WMoSe4 (tungsten molybdenum selenide) [P-1], Sb incorporated on the Mo sublattice (Sb_Mo), 1 in 4
functional: PBE
remark: doubtful
net spin moment of the cell: 1 μB